First-principles data

* La$_{2}$Ir (P-3m1, #164): vdW-DF density of states N(E) averaged over approximately E$_{F}$ ± 0.2 eV 0.908 states/eV per atom, mean Fermi velocity ⟨v$_{F}$⟩ 3.906 10⁵ m/s, directionally averaged bare plasma frequency 3.636 eV, basal-plane Drude plasma energy ħω_p 3.729 eV, intraband plasma energy for polarisation parallel to the c axis 3.442 eV, ρ × λ (directional average) 17.63 10⁻¹⁶ Ω m²
* BaNiSn2 (R-3m): HSE06 density of states N(E) averaged over approximately E$_{F}$ ± 0.2 eV 0.336 states/eV per atom, mean Fermi velocity ⟨v$_{F}$⟩ 7.189 10⁵ m/s